{"compound": "VCrSiO5", "space_group": "C2/c", "method": "HSE06 hybrid DFT", "HSE06 mean altermagnetic band splitting [eV]": 0.073}
{"compound": "CuFeO(AsO4)", "space_group": "Pnnm", "method": "a test of r2SCAN's magnetic order (no splitting calculated)", "remark": "not an altermagnet", "HSE06 mean altermagnetic band splitting [eV]": 0.000}
{"compound": "CrNaP2S6", "space_group": "P2_1/c", "method": "a test of r2SCAN's magnetic order (no splitting calculated)", "HSE06 mean altermagnetic band splitting [eV]": 0.000}
{"compound": "Co4Fe8V3O18(PO4)3", "space_group": "C2", "method": "HSE06 hybrid DFT", "HSE06 mean altermagnetic band splitting [eV]": 0.222}
{"compound": "γ-Fe2SiO4", "method": "a test of r2SCAN+U's magnetic order (no splitting calculated)", "HSE06 mean altermagnetic band splitting [eV]": 0.000}
{"compound": "V8Si3O16", "space_group": "P-4m2", "method": "HSE06 hybrid DFT", "HSE06 mean altermagnetic band splitting [eV]": 0.080}
{"compound": "ScFeO3", "space_group": "P6_3cm", "method": "a test of r2SCAN+U's magnetic order (no splitting calculated)", "remark": "not an altermagnet, but too close in energy to one to be ranked", "HSE06 mean altermagnetic band splitting [eV]": 0.000}
{"compound": "ReInO4", "space_group": "I4_1md", "method": "a test of r2SCAN's magnetic order (no splitting calculated)", "remark": "not an altermagnet", "HSE06 mean altermagnetic band splitting [eV]": 0.000}
{"compound": "Co2SiO4", "space_group": "I-42d", "method": "HSE06 hybrid DFT", "HSE06 mean altermagnetic band splitting [eV]": 0.028}
{"compound": "FeNdO3", "space_group": "R-3c", "method": "HSE06 hybrid DFT", "HSE06 mean altermagnetic band splitting [eV]": 0.022}
{"compound": "RuNaO2F2", "space_group": "P-42_1c", "method": "a study of an altermagnet's splitting in HSE06 (with r2SCAN's k-mesh correction)", "remark": "from a coarse k-mesh", "HSE06 mean altermagnetic band splitting [eV]": 0.143}
{"compound": "LiNi2O5P", "space_group": "Cc", "method": "HSE06 hybrid DFT", "HSE06 mean altermagnetic band splitting [eV]": 0.081}
{"compound": "Fe2O3", "space_group": "Cmc21", "method": "HSE06 hybrid DFT", "HSE06 mean altermagnetic band splitting [eV]": 0.026}
{"compound": "Nb2FeMnLaCa2BaO12", "space_group": "Cc", "method": "HSE06 hybrid DFT", "HSE06 mean altermagnetic band splitting [eV]": 0.100}
{"compound": "Cr2GeO5", "space_group": "C2/c", "method": "HSE06 hybrid DFT", "HSE06 mean altermagnetic band splitting [eV]": 0.067}
{"compound": "Mo2CsBr6Cl", "space_group": "I4_1/amd", "method": "HSE06 hybrid DFT", "HSE06 mean altermagnetic band splitting [eV]": 0.049}